Relaxed structures from a DFT study of Pd on Ru's site at the basal ⟨a⟩ edge dislocation in Ru (P63/mmc)

They can include metastable forms and reference structures, such as a clean host or a free molecule. Learned potentials proposed many of the starting structures, and made any amorphous part.

The defect in the dipole's cell (PdRu743), relaxed in PBEsol with the first 504 atoms held:
744
Lattice="41.8698 0 0 0.0729 25.5336 2.3305 0 0 9.3219" pbc="T T T"
Ru 9.901 5.577 0.554
Ru 4.471 1.298 0.74
Ru 15.733 1.311 0.733
Ru 7.262 1.406 0.698
Ru 10.095 1.443 0.69
Ru 12.938 1.419 0.696
Ru 4.173 5.471 0.749
Ru 16.022 5.474 0.738
Ru 7.103 5.578 0.681
Ru 13.245 5.621 0.669
Ru 37.989 0.869 0.803
Ru 40.768 1.008 0.784
Ru 1.676 1.15 0.764
Ru 18.534 1.159 0.763
Ru 32.416 4.92 0.789
Ru 26.981 4.971 0.786
Ru 35.134 4.976 0.785
Ru 24.264 5.072 0.781
Ru 37.849 5.077 0.781
Ru 21.541 5.201 0.775
Ru 40.57 5.202 0.775
Ru 1.43 5.335 0.768
Ru 18.815 5.339 0.767
Ru 8.628 3.496 1.405
Ru 11.547 3.532 1.365
Ru 0.19 3.17 1.537
Ru 20.036 3.173 1.536
Ru 2.963 3.311 1.514
Ru 17.249 3.324 1.504
Ru 5.788 3.47 1.456
Ru 14.428 3.473 1.461
Ru 31.063 7.032 1.546
Ru 25.691 7.139 1.548
Ru 28.376 7.061 1.546
Ru 33.751 7.065 1.547
Ru 36.436 7.144 1.549
Ru 36.339 11.405 1.531
Ru 38.963 11.541 1.546
Ru 36.548 2.911 1.566
Ru 22.799 3.031 1.552
Ru 39.3 3.033 1.553
Ru 23.013 7.254 1.551
Ru 39.115 7.257 1.551
Ru 20.35 7.39 1.56
Ru 41.782 7.389 1.557
Ru 2.553 7.53 1.575
Ru 17.712 7.539 1.58
Ru 5.15 7.698 1.622
Ru 15.136 7.723 1.636
Ru 20.576 11.691 1.563
Ru 41.578 11.687 1.561
Ru 2.316 11.837 1.58
Ru 17.971 11.848 1.583
Ru 4.92 11.984 1.602
Ru 15.368 11.998 1.605
Ru 7.533 12.089 1.621
Ru 10.146 12.115 1.636
Ru 12.755 12.094 1.623
Ru 41.43 16 1.55
Ru 2.19 16.139 1.56
Ru 18.112 16.15 1.561
Ru 4.835 16.262 1.568
Ru 7.493 16.35 1.574
Ru 15.468 16.273 1.569
Ru 10.153 16.38 1.577
Ru 12.812 16.356 1.575
Ru 7.663 7.888 1.708
Ru 12.62 7.874 1.74
Ru 10.159 7.818 1.769
Ru 11.422 5.6 2.842
Ru 8.68 5.588 2.918
Ru 8.665 1.425 3.028
Ru 11.523 1.447 3.008
Ru 14.332 1.374 3.049
Ru 5.598 5.536 3.048
Ru 39.378 0.937 3.123
Ru 0.287 1.079 3.105
Ru 19.927 1.083 3.104
Ru 3.072 1.224 3.084
Ru 17.135 1.235 3.081
Ru 5.876 1.366 3.051
Ru 28.34 4.937 3.118
Ru 31.057 4.91 3.119
Ru 33.775 4.941 3.117
Ru 25.622 5.018 3.114
Ru 36.492 5.023 3.114
Ru 22.904 5.135 3.109
Ru 39.209 5.138 3.109
Ru 0.062 5.268 3.103
Ru 20.179 5.269 3.102
Ru 2.804 5.402 3.094
Ru 17.424 5.408 3.087
Ru 14.637 5.551 3.055
Ru 28.409 9.181 3.082
Ru 31.069 9.156 3.08
Ru 33.728 9.185 3.083
Ru 25.753 9.265 3.088
Ru 36.386 9.271 3.089
Ru 23.11 9.389 3.096
Ru 39.031 9.393 3.096
Ru 20.483 9.535 3.108
Ru 41.662 9.532 3.106
Ru 2.405 9.682 3.123
Ru 17.877 9.694 3.126
Ru 38.906 13.695 3.076
Ru 20.646 13.848 3.094
Ru 41.514 13.845 3.095
Ru 2.259 13.991 3.11
Ru 18.035 14.002 3.112
Ru 4.883 14.128 3.126
Ru 15.413 14.139 3.127
Ru 7.516 14.218 3.138
Ru 12.781 14.225 3.141
Ru 10.149 14.255 3.145
Ru 41.309 18.143 3.099
Ru 2.106 18.274 3.105
Ru 18.208 18.285 3.106
Ru 4.784 18.389 3.108
Ru 15.529 18.399 3.109
Ru 7.47 18.469 3.11
Ru 10.157 18.503 3.111
Ru 12.845 18.476 3.11
Ru 41.029 22.362 3.119
Ru 1.918 22.499 3.104
Ru 18.419 22.509 3.104
Ru 4.67 22.621 3.091
Ru 15.664 22.633 3.09
Ru 7.418 22.709 3.08
Ru 10.166 22.745 3.076
Ru 12.916 22.717 3.08
Ru 4.992 9.849 3.151
Ru 15.295 9.866 3.158
Ru 7.577 9.971 3.202
Ru 10.145 9.992 3.228
Ru 12.716 9.982 3.209
Ru 10.095 3.496 3.707
Ru 12.965 3.523 3.729
Ru 4.374 3.387 3.818
Ru 15.847 3.402 3.819
Ru 7.219 3.535 3.766
Ru 6.004 24.78 3.836
Ru 14.339 24.794 3.835
Ru 8.776 24.852 3.818
Ru 11.563 24.857 3.816
Ru 37.924 2.969 3.89
Ru 21.42 3.101 3.875
Ru 40.679 3.101 3.876
Ru 1.574 3.241 3.858
Ru 18.645 3.248 3.851
Ru 29.719 7.038 3.877
Ru 32.407 7.041 3.877
Ru 27.032 7.095 3.877
Ru 35.094 7.098 3.878
Ru 24.351 7.192 3.88
Ru 37.776 7.198 3.88
Ru 21.679 7.32 3.885
Ru 40.451 7.322 3.884
Ru 1.236 7.458 3.894
Ru 19.028 7.463 3.896
Ru 3.858 7.61 3.922
Ru 16.419 7.627 3.931
Ru 37.652 11.47 3.869
Ru 21.881 11.614 3.884
Ru 40.271 11.614 3.884
Ru 1.012 11.762 3.901
Ru 19.273 11.769 3.903
Ru 3.618 11.914 3.922
Ru 16.671 11.926 3.925
Ru 6.225 12.043 3.942
Ru 14.065 12.057 3.946
Ru 40.121 15.926 3.873
Ru 0.873 16.07 3.886
Ru 19.427 16.079 3.886
Ru 3.511 16.205 3.895
Ru 16.792 16.215 3.895
Ru 6.163 16.311 3.901
Ru 14.141 16.321 3.902
Ru 8.823 16.374 3.906
Ru 11.482 16.376 3.906
Ru 0.649 20.329 3.881
Ru 3.369 20.455 3.876
Ru 16.955 20.466 3.876
Ru 6.086 20.557 3.871
Ru 8.803 20.618 3.868
Ru 11.521 20.618 3.868
Ru 14.239 20.567 3.871
Ru 39.541 24.381 3.892
Ru 0.451 24.524 3.873
Ru 19.899 24.53 3.872
Ru 3.228 24.663 3.855
Ru 17.116 24.674 3.852
Ru 6.408 7.809 3.983
Ru 13.884 7.835 4.021
Ru 8.841 12.116 3.961
Ru 11.449 12.112 3.962
Ru 8.9 7.882 4.086
Ru 11.399 7.853 4.086
Ru 10.269 5.571 5.209
Ru 13.051 5.58 5.301
Ru 40.768 1.008 5.445
Ru 1.677 1.151 5.426
Ru 18.533 1.158 5.423
Ru 4.471 1.296 5.399
Ru 15.732 1.314 5.398
Ru 7.263 1.408 5.362
Ru 10.099 1.441 5.35
Ru 12.938 1.415 5.354
Ru 32.417 4.917 5.449
Ru 26.981 4.971 5.446
Ru 35.133 4.976 5.447
Ru 24.264 5.072 5.442
Ru 37.85 5.078 5.442
Ru 21.542 5.2 5.436
Ru 40.57 5.203 5.437
Ru 1.424 5.335 5.429
Ru 18.805 5.34 5.428
Ru 4.2 5.466 5.408
Ru 16.055 5.485 5.403
Ru 6.974 5.611 5.356
Ru 27.08 9.217 5.416
Ru 29.738 9.161 5.411
Ru 32.398 9.161 5.412
Ru 35.058 9.222 5.416
Ru 24.429 9.324 5.422
Ru 37.711 9.328 5.423
Ru 21.794 9.461 5.431
Ru 40.349 9.462 5.431
Ru 1.101 9.605 5.444
Ru 19.177 9.613 5.447
Ru 40.21 13.77 5.416
Ru 0.951 13.918 5.433
Ru 19.341 13.926 5.434
Ru 3.57 14.062 5.449
Ru 0.77 18.21 5.434
Ru 3.444 18.335 5.437
Ru 16.87 18.346 5.438
Ru 6.126 18.435 5.439
Ru 14.188 18.442 5.44
Ru 8.813 18.493 5.441
Ru 11.502 18.498 5.441
Ru 0.54 22.431 5.442
Ru 3.295 22.563 5.428
Ru 17.041 22.574 5.428
Ru 6.044 22.671 5.416
Ru 8.793 22.734 5.408
Ru 11.54 22.739 5.406
Ru 14.29 22.681 5.415
Ru 37.99 0.869 5.463
Ru 3.703 9.761 5.466
Ru 16.585 9.782 5.469
Ru 6.28 9.925 5.505
Ru 14.003 9.938 5.516
Ru 16.725 14.076 5.45
Ru 6.198 14.183 5.463
Ru 8.833 14.246 5.474
Ru 14.098 14.19 5.466
Ru 11.465 14.251 5.474
Ru 8.864 9.995 5.552
Ru 11.425 9.997 5.553
Ru 8.654 3.524 6.037
Ru 5.778 3.46 6.131
Ru 11.563 3.492 6.06
Ru 14.411 3.491 6.104
Ru 10.173 24.868 6.145
Ru 36.549 2.911 6.227
Ru 22.8 3.03 6.213
Ru 39.301 3.033 6.214
Ru 0.189 3.17 6.199
Ru 20.034 3.174 6.195
Ru 2.968 3.313 6.171
Ru 17.253 3.323 6.17
Ru 31.063 7.032 6.207
Ru 25.691 7.139 6.209
Ru 28.375 7.061 6.207
Ru 33.75 7.065 6.208
Ru 36.436 7.144 6.209
Ru 23.013 7.254 6.212
Ru 39.115 7.258 6.212
Ru 20.35 7.39 6.219
Ru 41.782 7.389 6.219
Ru 2.556 7.528 6.234
Ru 17.717 7.541 6.242
Ru 36.338 11.404 6.192
Ru 38.963 11.541 6.207
Ru 20.576 11.691 6.224
Ru 41.578 11.687 6.222
Ru 2.316 11.837 6.241
Ru 17.971 11.849 6.244
Ru 41.43 15.999 6.211
Ru 2.19 16.139 6.221
Ru 18.112 16.15 6.222
Ru 4.835 16.262 6.229
Ru 7.493 16.349 6.235
Ru 15.468 16.273 6.23
Ru 10.152 16.38 6.238
Ru 12.812 16.356 6.235
Ru 41.158 20.264 6.215
Ru 2.01 20.394 6.209
Ru 18.316 20.404 6.209
Ru 4.727 20.509 6.204
Ru 15.597 20.52 6.204
Ru 7.445 20.594 6.2
Ru 10.162 20.626 6.198
Ru 12.879 20.6 6.2
Ru 40.931 24.453 6.213
Ru 1.84 24.595 6.194
Ru 18.507 24.604 6.193
Ru 4.617 24.726 6.174
Ru 15.727 24.736 6.174
Ru 7.388 24.823 6.159
Ru 12.949 24.831 6.153
Ru 5.148 7.696 6.282
Ru 15.139 7.734 6.302
Ru 4.92 11.984 6.263
Ru 15.369 11.998 6.266
Ru 7.533 12.088 6.28
Ru 10.145 12.115 6.297
Ru 12.755 12.094 6.286
Ru 10.139 7.82 6.431
Ru 7.669 7.877 6.381
Ru 12.633 7.89 6.387
Ru 8.727 5.606 7.514
Ru 11.46 5.591 7.553
Ru 3.073 1.223 7.745
Ru 17.135 1.237 7.741
Ru 5.872 1.363 7.715
Ru 8.673 1.441 7.674
Ru 11.529 1.432 7.689
Ru 14.325 1.382 7.705
Ru 5.578 5.539 7.727
Ru 14.614 5.551 7.693
Ru 28.409 9.181 7.743
Ru 31.068 9.156 7.74
Ru 33.728 9.184 7.744
Ru 25.753 9.266 7.749
Ru 38.906 13.695 7.737
Ru 7.418 22.709 7.742
Ru 10.167 22.744 7.737
Ru 12.915 22.716 7.74
Ru 39.378 0.937 7.785
Ru 0.286 1.079 7.766
Ru 19.926 1.083 7.765
Ru 28.34 4.937 7.779
Ru 31.057 4.91 7.78
Ru 33.775 4.941 7.779
Ru 25.622 5.018 7.775
Ru 36.492 5.023 7.775
Ru 22.904 5.135 7.77
Ru 39.209 5.138 7.77
Ru 0.06 5.268 7.764
Ru 20.178 5.269 7.763
Ru 2.807 5.401 7.752
Ru 17.427 5.41 7.752
Ru 36.386 9.271 7.75
Ru 23.109 9.389 7.757
Ru 39.031 9.393 7.757
Ru 20.483 9.535 7.768
Ru 41.662 9.532 7.768
Ru 2.405 9.682 7.783
Ru 17.878 9.694 7.788
Ru 4.992 9.846 7.812
Ru 15.296 9.871 7.82
Ru 20.646 13.849 7.755
Ru 41.515 13.844 7.756
Ru 2.259 13.991 7.771
Ru 18.035 14.002 7.772
Ru 4.883 14.127 7.786
Ru 15.413 14.14 7.789
Ru 7.516 14.219 7.8
Ru 12.781 14.225 7.801
Ru 10.149 14.255 7.806
Ru 41.309 18.143 7.761
Ru 2.105 18.275 7.767
Ru 18.207 18.285 7.767
Ru 4.785 18.389 7.769
Ru 15.53 18.399 7.77
Ru 7.469 18.47 7.771
Ru 10.158 18.503 7.772
Ru 12.845 18.476 7.771
Ru 41.028 22.362 7.781
Ru 1.919 22.499 7.765
Ru 18.419 22.508 7.765
Ru 4.671 22.622 7.751
Ru 15.664 22.633 7.752
Ru 7.572 9.978 7.861
Ru 10.147 9.992 7.889
Ru 12.711 9.979 7.872
Ru 7.233 3.523 8.403
Ru 10.09 3.501 8.373
Ru 12.978 3.547 8.415
Ru 21.419 3.101 8.536
Ru 40.678 3.101 8.538
Ru 1.576 3.241 8.517
Ru 18.647 3.249 8.515
Ru 4.365 3.387 8.488
Ru 15.836 3.402 8.469
Ru 29.719 7.039 8.538
Ru 32.407 7.04 8.538
Ru 27.032 7.094 8.539
Ru 35.094 7.1 8.539
Ru 24.351 7.193 8.541
Ru 37.776 7.197 8.541
Ru 21.679 7.32 8.545
Ru 40.451 7.322 8.545
Ru 37.652 11.469 8.53
Ru 21.881 11.613 8.545
Ru 40.271 11.614 8.545
Ru 40.12 15.926 8.534
Ru 0.873 16.071 8.547
Ru 19.428 16.078 8.547
Ru 0.649 20.33 8.542
Ru 3.37 20.455 8.537
Ru 16.956 20.466 8.537
Ru 6.086 20.557 8.532
Ru 8.803 20.615 8.529
Ru 11.521 20.622 8.529
Ru 14.238 20.566 8.532
Ru 0.45 24.524 8.534
Ru 19.899 24.531 8.533
Ru 3.229 24.663 8.515
Ru 17.116 24.675 8.513
Ru 6.003 24.781 8.498
Ru 8.778 24.85 8.479
Ru 14.338 24.793 8.495
Ru 11.565 24.858 8.479
Ru 37.923 2.969 8.551
Ru 1.237 7.458 8.554
Ru 19.03 7.463 8.559
Ru 3.858 7.607 8.583
Ru 16.42 7.631 8.595
Ru 1.012 11.762 8.562
Ru 19.273 11.769 8.564
Ru 3.618 11.912 8.583
Ru 16.671 11.928 8.587
Ru 6.224 12.047 8.604
Ru 8.841 12.112 8.62
Ru 11.449 12.118 8.625
Ru 14.064 12.053 8.607
Ru 3.511 16.204 8.556
Ru 16.792 16.216 8.557
Ru 6.163 16.312 8.562
Ru 14.141 16.32 8.564
Ru 8.823 16.373 8.567
Ru 11.483 16.377 8.567
Ru 39.541 24.382 8.554
Ru 6.411 7.811 8.66
Ru 13.888 7.837 8.66
Ru 8.905 7.877 8.739
Ru 11.405 7.865 8.753
Ru 27.08 9.218 10.076
Ru 29.738 9.159 10.072
Ru 32.398 9.162 10.073
Ru 35.058 9.221 10.077
Ru 24.429 9.323 10.083
Ru 37.71 9.328 10.084
Ru 21.794 9.461 10.093
Ru 40.349 9.461 10.092
Ru 1.102 9.605 10.105
Ru 19.177 9.613 10.107
Ru 3.701 9.763 10.126
Ru 16.581 9.779 10.133
Ru 40.21 13.77 10.077
Ru 0.951 13.918 10.094
Ru 19.341 13.926 10.095
Ru 3.57 14.063 10.11
Ru 16.725 14.075 10.112
Ru 6.198 14.181 10.124
Ru 8.833 14.248 10.134
Ru 11.465 14.249 10.136
Ru 14.098 14.192 10.126
Ru 0.77 18.21 10.094
Ru 3.444 18.335 10.098
Ru 16.87 18.346 10.099
Ru 6.126 18.434 10.101
Ru 14.188 18.444 10.101
Ru 8.813 18.495 10.102
Ru 11.502 18.497 10.102
Ru 0.54 22.431 10.102
Ru 3.295 22.563 10.089
Ru 17.041 22.575 10.089
Ru 6.044 22.671 10.077
Ru 8.793 22.735 10.068
Ru 11.541 22.739 10.069
Ru 14.289 22.68 10.076
Ru 6.283 9.923 10.167
Ru 14.004 9.938 10.177
Ru 8.863 10.001 10.21
Ru 11.424 9.991 10.218
Ru 4.617 24.724 10.837
Ru 15.725 24.739 10.833
Ru 7.392 24.823 10.816
Ru 12.953 24.833 10.817
Ru 10.167 24.869 10.807
Ru 41.159 20.264 10.876
Ru 2.01 20.394 10.87
Ru 18.316 20.404 10.87
Ru 4.728 20.509 10.865
Ru 15.597 20.52 10.865
Ru 7.445 20.593 10.861
Ru 10.162 20.626 10.859
Ru 12.88 20.6 10.861
Ru 40.932 24.453 10.874
Ru 1.84 24.595 10.855
Ru 18.506 24.604 10.854
Ru 26.889 0.731 0.817
Ru 29.659 0.659 0.825
Ru 32.444 0.675 0.828
Ru 35.218 0.758 0.816
Ru 24.104 0.865 0.799
Ru 21.319 1.01 0.783
Ru 29.698 4.913 0.786
Ru 28.437 11.306 1.521
Ru 31.071 11.275 1.516
Ru 33.707 11.311 1.523
Ru 25.806 11.397 1.532
Ru 23.186 11.537 1.547
Ru 28.495 15.541 1.468
Ru 31.075 15.516 1.454
Ru 33.643 15.559 1.479
Ru 25.921 15.671 1.508
Ru 36.22 15.699 1.514
Ru 23.34 15.845 1.535
Ru 38.813 15.853 1.538
Ru 28.308 2.812 1.573
Ru 31.051 2.785 1.575
Ru 33.798 2.825 1.572
Ru 25.559 2.901 1.563
Ru 20.736 16.004 1.551
Ru 31.043 17.653 2.919
Ru 28.46 13.436 3.045
Ru 31.072 13.404 3.035
Ru 33.688 13.445 3.046
Ru 28.586 17.64 2.958
Ru 33.539 17.659 2.991
Ru 26.074 17.817 3.029
Ru 36.058 17.848 3.05
Ru 25.498 0.795 3.138
Ru 36.606 0.814 3.138
Ru 22.712 0.937 3.121
Ru 25.849 13.538 3.057
Ru 36.299 13.552 3.059
Ru 23.249 13.691 3.077
Ru 23.5 18 3.08
Ru 38.664 18.004 3.087
Ru 20.868 18.149 3.098
Ru 23.955 22.221 3.14
Ru 38.266 22.223 3.137
Ru 21.18 22.367 3.119
Ru 28.279 0.686 3.152
Ru 31.048 0.655 3.159
Ru 33.832 0.714 3.151
Ru 32.622 21.997 3.22
Ru 26.791 22.057 3.188
Ru 35.465 22.086 3.183
Ru 29.687 21.983 3.261
Ru 29.754 11.279 3.849
Ru 32.389 11.287 3.849
Ru 29.789 15.527 3.787
Ru 32.35 15.531 3.789
Ru 27.21 15.597 3.815
Ru 34.934 15.615 3.831
Ru 29.68 2.788 3.907
Ru 32.424 2.798 3.905
Ru 26.934 2.851 3.898
Ru 35.175 2.865 3.898
Ru 24.181 2.963 3.887
Ru 27.121 11.344 3.856
Ru 35.024 11.353 3.858
Ru 24.495 11.463 3.869
Ru 24.634 15.759 3.855
Ru 37.515 15.777 3.859
Ru 22.041 15.927 3.874
Ru 25.159 20.063 3.906
Ru 37.059 20.066 3.903
Ru 22.398 20.201 3.888
Ru 39.798 20.196 3.89
Ru 19.675 20.339 3.882
Ru 31.129 24.077 3.943
Ru 33.964 24.125 3.94
Ru 25.485 24.224 3.91
Ru 36.759 24.245 3.912
Ru 22.683 24.383 3.89
Ru 27.938 19.894 3.996
Ru 34.207 19.96 3.975
Ru 28.305 24.088 3.952
Ru 31.385 19.906 4.085
Ru 32.297 17.621 5.281
Ru 27.322 17.692 5.332
Ru 29.797 17.674 5.256
Ru 34.792 17.741 5.347
Ru 21.318 1.01 5.444
Ru 29.699 4.912 5.448
Ru 29.767 13.416 5.366
Ru 32.379 13.417 5.37
Ru 27.152 13.479 5.38
Ru 34.995 13.491 5.384
Ru 24.548 13.61 5.397
Ru 37.601 13.623 5.4
Ru 21.947 13.77 5.416
Ru 24.794 17.913 5.392
Ru 37.358 17.93 5.404
Ru 22.186 18.077 5.422
Ru 39.982 18.073 5.427
Ru 19.539 18.218 5.433
Ru 19.796 22.439 5.441
Ru 26.886 0.734 5.472
Ru 29.664 0.659 5.49
Ru 32.44 0.677 5.488
Ru 35.221 0.762 5.474
Ru 24.103 0.865 5.46
Ru 34.037 22.026 5.545
Ru 25.361 22.143 5.487
Ru 36.871 22.156 5.483
Ru 22.568 22.293 5.459
Ru 39.651 22.292 5.459
Ru 28.268 21.954 5.562
Ru 31.154 22.015 5.564
Ru 31.067 15.527 6.115
Ru 28.5 15.552 6.127
Ru 33.643 15.556 6.143
Ru 28.306 2.812 6.234
Ru 31.053 2.785 6.238
Ru 33.799 2.825 6.233
Ru 25.559 2.902 6.224
Ru 28.438 11.308 6.182
Ru 31.071 11.276 6.178
Ru 33.706 11.314 6.183
Ru 25.806 11.398 6.193
Ru 23.185 11.537 6.208
Ru 25.918 15.666 6.173
Ru 36.225 15.694 6.178
Ru 23.34 15.845 6.196
Ru 38.813 15.853 6.199
Ru 20.735 16.004 6.212
Ru 35.686 19.997 6.249
Ru 23.781 20.131 6.225
Ru 38.423 20.132 6.226
Ru 21.034 20.271 6.215
Ru 24.08 24.307 6.229
Ru 38.153 24.315 6.231
Ru 21.291 24.457 6.21
Ru 26.551 19.985 6.26
Ru 26.902 24.145 6.25
Ru 29.708 24.062 6.295
Ru 32.555 24.097 6.273
Ru 35.365 24.184 6.254
Ru 29.914 19.913 6.446
Ru 32.609 19.961 6.361
Ru 28.594 17.659 7.605
Ru 31.033 17.672 7.596
Ru 33.535 17.661 7.625
Ru 28.458 13.438 7.703
Ru 31.074 13.412 7.696
Ru 33.688 13.441 7.709
Ru 25.849 13.539 7.72
Ru 36.298 13.555 7.722
Ru 23.249 13.691 7.738
Ru 26.075 17.819 7.69
Ru 36.057 17.855 7.719
Ru 23.501 18.001 7.742
Ru 38.662 18.002 7.749
Ru 28.276 0.687 7.813
Ru 31.05 0.656 7.821
Ru 33.832 0.716 7.815
Ru 25.496 0.798 7.8
Ru 36.607 0.814 7.8
Ru 22.711 0.937 7.783
Ru 20.868 18.149 7.759
Ru 26.767 22.064 7.833
Ru 35.471 22.084 7.831
Ru 23.959 22.221 7.803
Ru 38.266 22.225 7.801
Ru 21.178 22.368 7.779
Ru 29.688 21.963 7.941
Ru 32.637 22.034 7.892
Ru 29.786 15.526 8.439
Ru 24.181 2.964 8.549
Ru 27.121 11.341 8.517
Ru 29.754 11.284 8.508
Ru 32.388 11.283 8.51
Ru 35.024 11.354 8.519
Ru 24.494 11.463 8.53
Ru 32.357 15.527 8.457
Ru 27.209 15.601 8.479
Ru 34.931 15.625 8.493
Ru 24.634 15.761 8.516
Ru 37.514 15.776 8.521
Ru 22.041 15.927 8.535
Ru 22.397 20.201 8.549
Ru 19.675 20.338 8.543
Ru 29.68 2.784 8.567
Ru 32.424 2.798 8.566
Ru 26.934 2.852 8.56
Ru 35.175 2.865 8.56
Ru 27.928 19.914 8.604
Ru 34.222 19.961 8.603
Ru 25.156 20.06 8.572
Ru 37.058 20.07 8.569
Ru 39.798 20.195 8.55
Ru 28.288 24.102 8.601
Ru 31.136 24.061 8.621
Ru 33.974 24.144 8.596
Ru 25.483 24.231 8.57
Ru 36.76 24.247 8.572
Ru 22.681 24.383 8.551
Ru 31.403 19.942 8.71
Ru 29.809 17.585 9.923
Ru 32.268 17.663 9.928
Ru 29.768 13.407 10.028
Ru 32.38 13.417 10.031
Ru 27.152 13.479 10.04
Ru 34.995 13.491 10.044
Ru 27.335 17.713 9.994
Ru 34.786 17.754 10.015
Ru 24.548 13.611 10.058
Ru 37.6 13.624 10.061
Ru 21.947 13.769 10.077
Ru 24.795 17.909 10.052
Ru 37.351 17.935 10.066
Ru 22.188 18.078 10.083
Ru 39.982 18.072 10.086
Ru 19.539 18.218 10.094
Ru 36.873 22.153 10.149
Ru 22.563 22.293 10.119
Ru 39.653 22.294 10.118
Ru 19.797 22.44 10.102
Ru 28.192 22.006 10.191
Ru 34.052 22.046 10.188
Ru 25.37 22.146 10.151
Ru 31.203 21.987 10.253
Ru 26.544 19.986 10.922
Ru 35.634 20.017 10.912
Ru 23.785 20.134 10.884
Ru 38.44 20.131 10.887
Ru 21.033 20.27 10.876
Ru 29.708 24.051 10.942
Ru 32.561 24.095 10.937
Ru 26.891 24.156 10.917
Ru 35.364 24.186 10.918
Ru 24.081 24.306 10.889
Ru 38.155 24.314 10.892
Ru 21.289 24.458 10.872
Pd 29.625 19.906 11.025
Ru 32.883 19.905 11.008
